Calculated properties

low-density amorphous InGaZnO4 (5.24 g/cm³), O atom (bonded to 1 In and 2 Zn; to 1 In, 2 Ga and 1 Zn without the defect; 2.66 Å from the defect) at an O vacancy (charge +2; the missing O was bonded to 2 In and 2 Zn; nearest metals Zn at 2.3 Å, Zn at 3.1 Å, In at 3.1 Å and In at 3.2 Å) | HSE06 on r2SCAN geometries (remark: such values missed their lab check; a learned potential made the glass) | NQCC C_Q for ¹⁷O: 5.21 MHz